Calculated properties

We ran ωB97M-V//ωB97X-D3(BJ) on the gas-phase ion-pair formation e⁻ + MoCl5(NHtBu) → MoCl5⁻ + NHtBu⁺ (rearranged) + e⁻ (remark: not checked against measurements; far from the other functionals; the neutral has a lower form) and found that its 0 K thermochemical threshold energy is 1.70 eV.
When Ru(cyclo[CH2CHCHCHCHCH])(CO)3 adsorbed on Ru(0001) precovered with 10.1 O per nm² (1.59 nm² cell) is calculated with RPBE//rev-vdW-DF2 (remark: the same calculation in rev-vdW-DF2 missed its lab check on clean surfaces), the formation energy referenced to solid Ru and gas-phase CH4, H2O and H2 is 14.33 eV.
When gaseous SiHClI2⁺ (doublet, rearranged, cation of: chlorodiiodosilane) is calculated with ωB97X-D3(BJ), the zero-point energy is 0.341 eV, the smallest harmonic wavenumber is 107 cm⁻¹ and the highest normal-mode frequency (harmonic) is 2358 cm⁻¹.
We ran PBE0-D3(BJ)//ωB97X-D3(BJ) on the F⁻ + Re channel in DEA to gaseous ReF (remark: not checked against measurements; includes a large, rough spin-orbit shift; a ground state's spin is unsure) and found that its 0 K thermochemical threshold energy is 1.25 eV.
We ran ωB97M-V/SMD//B3LYP-D4 on the aqueous reaction Si(CH3)(OCH3)2(CH2OC(O)(C(CH3)(=CH2))) + H2O → Si(OH)(CH3)(OCH3)(CH2OC(O)(C(CH3)(=CH2))) + CH3OH (undissociated molecules at 1 mol/L in pure water, no explicit solvent) (remark: checked against only a few measurements) and found that its change in Gibbs energy on reaction at 25 °C is -9.6 kJ mol⁻¹ and its change in electronic energy on reaction is 2.0 kJ mol⁻¹.
We ran PBEsol ΔSCF on r²SCAN+rVV10 geometries on an F atom (bonded to C; one of 2 alike) of intact adsorbed CF3 on RuAl(110) (clean surface) (coverage 1.00 per nm²) (remark: its lab check passed, but had no case like this; at best metastable, as a reacted form is lower) and found that its F 1s BE (vs. EF, one-point calibration to experiment) is 686.09 eV.
We ran r²SCAN+rVV10 on the band of the symmetric C-H stretch of CH2 bonded to C and N (2 modes per cell) at the reacting site after the step O-H* + Hf(NEtMe)4 → O-Hf(NEtMe)3* + HNEtMe on amorphous SiO2 surface carrying 4.1 × 10¹⁴ OH/cm² (1.5 nm² cell) (remark: not checked against measurements; one small patch, and a learned potential made the glass; the product may have lower forms) and found that its integrated IR absorption intensity per cell, polarised along the surface normal is 3.0 km/mol.
When polar o-ZrO2 with 3.12% of the cations replaced by Mg and 1.56% of the O sites left vacant as compensation ((111) film at +2% biaxial strain, one quasi-random Zr31MgO63 cell, lowest unconstrained path found for polarization reversal in 32 formula units) is calculated with DFT-LDA (remark: not checked against measurements), the energy barrier for polarization reversal is 9.3 meV per formula unit.
When the gas-phase reaction HfCp2Cl2 + Si(NH2)4 → Hf(NHSi(NH2)3)CpCl2 + CpH (second reactant: a molecular model of an amino group; surface modeled: silicon nitride) is calculated with r²SCAN-D4//ωB97X-D3(BJ) (remark: not checked against measurements; the new group bends back onto the metal, which a surface may not allow), the heat of reaction ΔH at 298 K is 5.1 kJ mol⁻¹.
When the reaction of SiF3(OS(O)2(OH)) with HF in water to yield SiF4 and H2SO4 (undissociated molecules at 1 mol/L in pure water, no explicit solvent) is calculated with ωB97M-V/SMD//B3LYP-D4 (remark: checked against only a few measurements; the continuum hydrates HF too weakly), the change in Gibbs energy on reaction at 25 °C is -61.4 kJ mol⁻¹ and the change in electronic energy on reaction is -54.9 kJ mol⁻¹.
When a C atom (in C2H6N; bonded to 3 H and N; C-N 1.47 Å) of the adsorbed product of the step SiMe3(NMe2) → SiMe3* + NMe2* on bare monoclinic HfO2(-111) (coverage 0.76 per nm²) is calculated with r²SCAN ΔSCF on r²SCAN+rVV10 geometries (remark: not checked against measurements; the product may have lower forms), the C 1s core-level shift relative to C bonded to 3 H and one N in gas-phase SiMe3(NMe2) is -1.14 eV, the initial-state shift ΔE_init(C 1s) relative to C bonded to 3 H and N in a free Me3SiNMe2 molecule is 0.24 eV and the final-state (relaxation) part of the C 1s binding-energy shift vs C bound to 3 H and one N in gaseous (dimethylamino)trimethylsilane is -1.38 eV.
We ran CCSD(T)//ωB97X-D3(BJ) on the gas-phase dissociative ionization e⁻ + WCl6 → WCl5⁺ + Cl + 2 e⁻ (remark: not checked against measurements; some of this molecule's thresholds have a large triples correction) and found that its 0 K thermochemical threshold energy is 10.68 eV.
We ran ωB97M-V/C-PCM//B3LYP-D4 on the aqueous oxidation of the Si-Si bond of Si(OH)-Si under the dimer of a nine-atom cage cut from Si(100) and capped with H (a cluster model of silicon) by HO2⁻ (3 further explicit waters, etchant at 1 mol/L, multistep oxidation) (remark: this method missed its lab check) and found that its largest free energy barrier at 25 °C measured from the reactants or any preceding minimum is 30.1 kJ mol⁻¹ and its per-bond log10 TST rate (rate in s⁻¹) for 1 M etchant at T = 25 °C is 7.5.
We ran GGA-PBEsol on HfO2 in the tetragonal P42/nmc structure with Y replacing 6.25% of the cations, charge-balanced by vacancies on 1.56% of the O sites (clamped to the polar phase's (001) plane at +3% biaxial strain, in its own lowest orientation, one quasi-random Hf30Y2O63 cell) (remark: the same calculation in r2SCAN+rVV10 missed its lab check; the tetragonal cell is distorted, and is tetragonal only on average) and found that its εr^S (static, mean) is 30.2, its ε⊥ at constant strain (4-fold axis in-plane) is 28.6, its smallest principal static relative permittivity, strain-clamped is 18.1, its intermediate principal static dielectric constant (strain-clamped) is 28.4 and its highest principal static relative permittivity at constant strain is 44.1.
We ran r²SCAN on an In atom (bonded to 5 O; to 6 O without the defect; 2.58 Å from the defect) at an O vacancy holding one H (charge +1; as H on metal; the missing O was bonded to 2 In and 1 Ga; nearest metals Ga at 1.9 Å, In at 2.3 Å, In at 2.6 Å, Zn at 2.8 Å and In at 3.1 Å) in a-InGaZnO4 (cooling rate 270 K/ps) (remark: not checked against measurements; a learned potential made the glass; without the cell's charged background, about 0.2 eV higher per unit of positive charge; with the core hole its sign may differ) and found that its initial-state ΔBE(In 1s) vs. the In mean in the defect-free film is 0.50 eV and its initial-state contribution to the In 1s binding energy shift, referenced to the same atom with no defect present is 0.34 eV.
When the gas-phase reaction Ir(allyl)(CO)2 + NH3 → Ir(NH2)(CO)2 + propene is calculated with PBE0-D3(BJ) (remark: not checked against measurements; the saddle lies below the separated products; the barrier from the reactants' complex may be much higher), the ΔH‡ (298 K), one step, relative to separated reactants is 48.5 kJ mol⁻¹ and the entropy of the transition state relative to the separated reactants at 298 K and 1 bar, single step is -149 J/(mol K).
When gaseous InMe2(O2CH) (name: (formato)dimethylindium) is calculated with r²SCAN-D4//ωB97X-D3(BJ) (remark: not checked against measurements), the vertical ionization energy is 9.49 eV, the adiabatic ionization energy is 8.61 eV, the EA (adiabatic, to the rearranged anion) is 0.46 eV and the vertical detachment energy (VDE) of the structurally rearranged anion is 1.86 eV.
When the band of the Si-N stretch of NH2 bonded to Si (mixed with the motion of the slab's own bonds; skeletal bend at Si bonded to four N; 9 modes per cell) on β-Si3N4(0001) functionalized with NH2 at 6.0/nm² and NH at 6.0/nm² (1.5 nm² cell) is calculated with r²SCAN+rVV10 (remark: such values missed their lab check in r2SCAN+rVV10), the lowest harmonic frequency in the band is 820 cm⁻¹, the harmonic vibrational frequency of the band's highest mode is 852 cm⁻¹, the harmonic frequency (E ⊥ surface) is 852 cm⁻¹ and the harmonic frequency for in-plane polarization is 820 cm⁻¹.
We ran B2GP-PLYP-D3(BJ)//ωB97X-D3(BJ) on the gas-phase dissociative electron attachment e⁻ + TiHF → TiH⁻ + F (remark: not checked against measurements) and found that its 0 K thermochemical threshold energy is 5.72 eV.
When the gas-phase dissociation TiCp(NH2)3 → Ti(NH2)3 + Cp is calculated with B2GP-PLYP-D3(BJ)//ωB97X-D3(BJ) (remark: not checked against measurements), the bond dissociation energy D_0 is 3.58 eV.
We ran r²SCAN on C at the Σ11 (332)[1-10] symmetric tilt grain boundary in bcc Mo (interstitial, 1.07 solute atoms per nm²) and found that its min. C-Mo interatomic distance, d_min is 2.07 Å, its C solute Bader net charge is -1.53 e and its normal expansion relative to the clean grain boundary is 0.04 Å.
When a substitutional chlorine impurity (Cl_O) in an amorphous oxide of In and Zn in the atomic ratio 1:2 (at an O site originally bonded to Zn at 1.87 Å, Zn at 1.89 Å, In at 2.13 Å) is calculated with r²SCAN (remark: a learned potential made the glass; not checked against measurements; one site in one model; in a larger cell the conduction band may take its electrons; includes a lasting rearrangement of the glass), the (+1/-1) transition level below the conduction band is -1.09 eV.
When the reaction Y* + F* + SiH4(g) → YH* + SiH3F(g) at a top Y atom (originally bonded to 8 F) on YF3 surface with (010) orientation (1.66 nm² cell) is calculated with rev-vdW-DF2//r²SCAN+rVV10 (remark: not checked against measurements), the energy change on ligand uptake is 1.29 eV.
When the aqueous equilibrium [ZrCl(H2O)7]³⁺ + Cl⁻ ⇌ [ZrCl2(H2O)6]²⁺ + H2O is calculated with ωB97M-V/C-PCM//B3LYP-D4 with no outer waters (remark: the same calculation in ωB97M-V/SMD missed its lab check), the log10 of the stability constant at 25 °C is 11.8.